{"compound": "surface reaction AlH(CH3)I_ads → AlHI_ads + CH3_ads at the Al-terminated (001) surface of θ-CuAl2", "method": "r2SCAN+rVV10//rev-vdW-DF2", "remark": "this method puts whole depositions too far uphill", "reaction energy relative to isolated adsorbed species, without coadsorbate interactions [eV]": 0.36}
{"compound": "the reactant complex of the gas-phase abstraction RhCl(PF3)2 + SiCl3 → Rh(PF3)2 + SiCl4", "system": "doublet", "method": "ωB97X-D3(BJ)", "Rh-Cl bond length (bond that breaks during the reaction) [Å]": 2.27, "MBO(Rh–Cl) for the bond broken during the reaction": 1.01, "Si-Cl internuclear distance for the bond formed in going from reactants to products [Å]": 3.21, "Mayer bond order (MBO) of the Si–Cl bond created during the reaction": 0.00}
{"compound": "baddeleyite-type HfO2", "system": "nitrogen–carbon complex (N(O)–C(O)), charge +2, spin 1/2, on the O site with 3 Hf at a mean 2.08 Å and the O site with 3 Hf at a mean 2.08 Å, about C1 symmetry, nucleus: Hf with 5 O at 2.05 to 2.15 Å, 1 N at 2.25 Å and 1 C at 2.27 Å, 2.27 Å from the atom with the most spin", "method": "DD-PBE0 on HSE06 geometries", "net unpaired spin inside the atomic Voronoi polyhedron [electrons]": 0.145}
{"compound": "Ru (0001), bare", "system": "reaction [C11H19O2]* + Ru(tmm)(CO)3 → [C11H19O2]Ru(tmm)(CO)2* + CO (Ru(tmm)(CO)3 = tricarbonyl(trimethylenemethane)ruthenium) at a full inhibitor layer of 2,2,6,6-tetramethyl-3,5-heptanedione (enol) (bound by Hthd → C11H19O2* + ½ H2; 1.9 per nm²), simulation cell cross-section 1.57 nm²", "method": "r2SCAN+rVV10", "remark": "not checked against measurements", "reaction energy before product desorption, relative to the separated reactants [eV]": 1.56, "reaction energy from the separated reactants to the separated products [eV]": 1.79}
{"compound": "SnF4(001)", "system": "ligand transfer F* + Al(CH3)3 → CH3* + AlF(CH3)2, which hands CH3 to a top Sn atom (originally bonded to 6 F), 1.65 nm² cell", "method": "RPBE//r2SCAN+rVV10", "remark": "r2SCAN+rVV10 missed its lab check on barriers; a higher saddle may lie on the way; a lower path may exist; its electronic state is in doubt", "barrier height measured from the adsorbed state [eV]": 0.57}
{"compound": "non-crystalline In–Ga–Zn oxide with [In]:[Ga]:[Zn] = 2:1:3", "system": "Zn atom (bonded to 4 O at 1.92 to 2.13 Å) (the higher in coupling of 2 such), quenched structure 2, no defects", "method": "DFT (r2SCAN)", "remark": "such values missed their lab check; a learned potential made the glass", "⁶⁷Zn quadrupolar coupling constant C_Q [MHz]": 22.0, "EFG asymmetry parameter η": 0.75}
{"compound": "ZrO2:(La,H) in the polar Pca2₁ phase, 6.25% cation-site La and 3.12% anion-site H", "system": "cell and ions relaxed to zero stress, single Zr30La2O62H2 SQS cell, single-domain state, 1 along the long axis, 3 along P measured from the fluorite phase", "method": "DFT-LDA", "remark": "not checked against measurements", "piezo coefficient d33 [pm/V]": -3.9, "piezo coefficient d31 [pm/V]": -0.8, "piezo coefficient d32 [pm/V]": -2.7, "piezo coefficient d15 [pm/V]": -2.0, "piezo coefficient d24 [pm/V]": 8.1, "d33,f with in-plane substrate clamping, along c [pm/V]": -5.14}
{"compound": "Hacac* on Ir(211)", "system": "Hacac: acetylacetone (enol)", "method": "r2SCAN+rVV10//rev-vdW-DF2", "remark": "the same calculation in rev-vdW-DF2 missed its lab check", "adsorption energy E_ads (negative = bound) [eV]": -2.76, "formation energy relative to CH4(g), H2O(g) and H2(g) [eV]": 3.26}
{"compound": "GaN", "space_group": "P63mc", "system": "Sb_N at the (0001) extrinsic stacking fault, charge state 0", "method": "DFT (r2SCAN)", "remark": "not checked against measurements", "segregation energy at the site closest to the fault plane (negative = bound) [eV]": -0.109, "minimum segregation energy among sites near the fault, negative if attractive [eV]": -0.139, "change in fault energy per 1% of sites, estimated for a dilute random solid solution [mJ/m²]": -4.7}
{"compound": "aqueous cleavage of the Ge-Si bond of Ge(OSiH3)3-SiH3 (a cluster model of SiGe under its native oxide) by F⁻", "system": "3 additional explicit waters, etchant concentration 1 mol/L, associative mechanism, alternative to the lowest-energy path located", "method": "LC-ωPBE-D3(BJ)/SMD//B3LYP-D4", "remark": "this method missed its lab check; rough, as a constrained structure stands in for a saddle; ωB97M-V's barriers for Ge and SiGe are far above those from measured etch rates", "activation free energy at 25 °C (largest rise from the reactants or any earlier minimum) [kJ/mol]": 185.6}
{"compound": "ionizing collision of an electron with a free SiFClBr molecule producing SiClBr + F⁺ + 2e", "method": "CCSD(T)//ωB97X-D3(BJ)", "remark": "not checked against measurements", "thermochemical threshold at 0 K [eV]": 21.96}
{"compound": "amorphous SiO2 dried to 1.4 free OH per nm², with strained Si atoms exposed", "system": "B2H6 adsorbed, simulation cell cross-section 1.45 nm²", "method": "r2SCAN+rVV10", "remark": "not checked against measurements; one patch of a glass that a learned potential made; the slab has a lower form", "ΔE_ads for the molecularly adsorbed state (negative = stable) [eV]": -0.38}
{"compound": "rutile TiO2 with 2 Ba for Ti and 2 O vacancies in 8 formula units", "system": "lowest arrangement found, stress-free, space group Ima2, the ideal rutile cell's axes a ≤ b, single domain at 0 K and fixed strain", "method": "DFT (PBEsol)", "remark": "the same calculation in r2SCAN+rVV10 missed its lab check; the rutile cell is probably only metastable; the rutile cell is partly reconstructed; functionals give different space groups; undoped rutile TiO2 comes out much too soft", "smallest principal static dielectric constant ε_s,min": 11.5, "intermediate principal static dielectric constant": 20.9, "static dielectric constant κ along the highest-permittivity principal axis": 21.4}
{"compound": "Ga-substitutional Bi in freestanding ML GaS", "method": "r2SCAN+rVV10", "remark": "such values missed their lab check", "acceptor ionization energy (0/-) [eV]": 2.54, "(0/-) thermodynamic transition level below the conduction band edge [eV]": 0.27, "defect level ε(0/-1) with respect to the vacuum level [eV]": -3.96, "(-/2-) thermodynamic transition level above the valence band edge [eV]": 3.25, "(-/2-) thermodynamic transition level below the conduction band edge [eV]": -0.44, "defect level ε(-1/-2) with respect to the vacuum level [eV]": -3.25}
{"compound": "lone Ir adatom at a step of Ta(110) whose edge runs along a close-packed row", "method": "transition-state theory on RPBE with PBEsol's prefactor", "remark": "the same calculation in r2SCAN+rVV10 missed its lab check on barriers", "single-path rate of terrace migration by hopping at 25 °C [s⁻¹]": 0.44, "single-path rate of terrace migration by hopping at 100 °C [s⁻¹]": 140, "single-path rate of terrace migration by hopping at 250 °C [s⁻¹]": 99000, "single-path rate of terrace migration by hopping at 400 °C [s⁻¹]": 3.8e+06}
{"compound": "NiSi2", "space_group": "Fm-3m", "system": "aluminum incorporated on the silicon sublattice (Al(Si))", "method": "RPBE", "remark": "not checked against measurements; the real crystal may never be dilute in its defects", "relative formation energy of Al (most stable site = 0) under extreme Ni-rich conditions, at which a native defect forms at no energy cost [eV]": 0.00, "relative formation energy of Al (most stable site = 0) under extreme Si-rich conditions, at which a native defect forms at no energy cost [eV]": 0.00, "formation energy above that of the most favorable Al site, for chemical potentials at the middle of their allowed range [eV]": 0.00}
{"compound": "β-Si3N4", "space_group": "P63/m", "system": "silver incorporated on the silicon sublattice (Ag(Si))", "method": "hybrid DFT (HSE06)", "maximum stable charge state [e]": 1, "lowest value of q among the stable charge states [e]": -3}
{"compound": "periclase (MgO)", "system": "boron incorporated on the magnesium sublattice (B(Mg))", "method": "DD-RSH-CAM", "remark": "this method missed its lab check on levels", "zero-phonon transition energy for hole capture by the q = 0 defect [eV]": 7.25, "reorganisation energy λ for hole capture by a centre of charge 0 [eV]": 2.19, "average phonon energy for hole capture in charge state 0 [meV]": 91, "HR factor S, lower limit (h⁺ capture, charge state 0)": 24.1, "classical NMP hole-capture barrier (initial charge state 0) [eV]": 2.93, "PL band maximum ħω_max for radiative capture of a VBM hole in charge state 0 [eV]": 5.07}
{"compound": "free-standing monolayer antimonene (buckled honeycomb)", "method": "r2SCAN+rVV10+SOC", "calculated band gap energy [eV]": 1.23}
{"compound": "a single Ru adatom on Cu(111) with Ir in a quarter of its top layer", "method": "DFT (PBEsol)", "remark": "not checked against measurements; the added element's arrangement is assumed", "activation energy for adatom hopping along the easiest direction [eV]": 0.390, "exchange-mechanism migration barrier of the adatom at the surface [eV]": 0.970}
{"compound": "InGaZnO4", "space_group": "P2/m", "system": "Sb on Ga's site, with its cations ordered, net spin 0 μB at charge +2 and 1 μB at charge +1", "method": "hybrid DFT (HSE06)", "remark": "one charge is never the lowest (negative U); from an extrapolated curve; such values missed their lab check", "Franck–Condon energy E_FC in final charge state +1, from the ground-state geometry of initial charge state +2 [eV]": 0.90, "Huang–Rhys factor in charge state +1, starting from the geometry of charge state +2": 30}
{"compound": "bare (110)-oriented molybdenum surface", "system": "C atom (bonded to 2 H and 2 C) of intact adsorbed Si(nPr)Cl3, coverage = 0.89/nm2", "method": "r2SCAN+rVV10", "remark": "at best metastable, as a reacted form is lower", "d_min(C–H) [Å]": 1.09, "distance from C to its farthest bonded H neighbor [Å]": 1.10, "shortest C–C bond length [Å]": 1.52, "length of the longest carbon–carbon bond [Å]": 1.53, "Δz above the uppermost heavy atom of the adsorbate-free surface [Å]": 3.9}
{"compound": "the transition state of the gas-phase silylation PtCl2(CO)2 + SiH4 → Pt(SiH3)Cl(CO)2 + HCl", "system": "singlet path, step 1 of 2", "method": "ωB97X-D3(BJ)", "H-Cl internuclear distance for the bond formed in going from reactants to products [Å]": 2.83, "Mayer bond order (MBO) of the H–Cl bond created during the reaction": 0.00}
{"compound": "O vacancy decorated with 2 H atoms near the amorphous Al2O3/amorphous SiO2 interface", "system": "1.2 Å from interface 1 on the amorphous Al2O3 side", "method": "TASK", "remark": "one site in one model; a nearby site is lower; a lower state of another sort isn't counted; the same calculation in HSE06 missed its lab check", "trap energy E_T − E_V for the +2/0 transition, with respect to the a-Al2O3 valence band [eV]": 2.23}